Compound & Space group & System & Method & Volume [Å^3/atom] \\
\hline
tetragonal Pb$_{2}$ZrNbO$_{6}$ & P4/mmm, no. 123 & +3% uniaxial strain along [110] & SevenNet-l3i5 (machine-learned potential) & 14.6 \\
rhombohedral PtNi$_{4}$Si$_{10}$ & R$\bar{3}$m, no. 166 & - & DFT (PBEsol) & 13.7 \\
monoclinic Ge$_{5}$Si$_{7}$ & Cm, no. 8 & -1% biaxial strain in the (001) plane & MACE-MPA-0 (machine-learned potential) & 21.3 \\
tetragonal SnPb$_{2}$S$_{3}$ & I4/mmm, no. 139 & +0.75% uniaxial strain along [001] & AM05+SOC & 25.2 \\
RbPbI2Br & Pmmm & - & PET-OMAD-S+D3(BJ) (machine-learned potential) & 40.4 \\
hexagonal ScMn$_{6}$Sn$_{6}$ & P6/mmm, no. 191 & - & DFT (PBE) & 17.4 \\
trigonal ordered ZnSe$_{0.5}$Te$_{0.5}$ & P3m1, no. 156 & - & Stillinger-Weber (force field) & 25.6 \\
SiGe & R-3m & +2% biaxial strain in the (10-10) plane & DFT-LDA & 21.5 \\